First-principles data

compound	space group	system	theory	result
PbTaO3	Pm-3m, cubic	-	GGA-PBEsol	formation energy -2.10 eV/atom
InGa2AlP4	P-42m, tetragonal	-	HSE06 hybrid DFT	calculated smallest direct gap 2.247 eV
CdSn2As2	R-3m, rhombohedral	+4.5% shear strain between [11-20] and [1-100]	r2SCAN meta-GGA	mean distance to the nearest neighbour 2.774 Å; shortest distance from Sn to its first shell of neighbours 2.754 Å; longest distance from Sn to its first shell of neighbours 2.766 Å
Sc3HfZr2Ni6	C2/m, monoclinic	-	HSE06 hybrid DFT	density of states within about 0.4 eV of the Fermi level 0.540 states/eV per atom
AgSO4	P-1, triclinic	-	GGA-PBEsol	lowest optical phonon at the zone centre (negative if imaginary) 65.70 cm⁻¹
AgAlTe2	P-4m2, tetragonal	-	GGA-PBEsol	elastic Debye temperature 187.4 K
Ta4NbMo2	Cmmm, orthorhombic	-	TM	volume 17.7 Å³/atom
CaMg2Sb2	P-3m1, trigonal	-	HSE06@PBE	calculated band gap 1.32 eV